First-principles data

With r2SCAN+U shifted to the HSE06 gap, we obtain for Mn2UNpO8 [Cmmm] a calculated absorption onset relative to the band gap of 0.06 eV, a direct absorption edge (α = 10 μm⁻¹) of 1.65 eV, a direct optical absorption coefficient α at λ = 589 nm of 16 per μm and an ideal solar conversion efficiency of a 0.5 micron thick PV cell without phonon-assisted absorption of 31.5 %.
Calculations on Co4MnS8 [C2/m] with r²SCAN yield a density of states at the Fermi energy of 0.37 per eV per atom.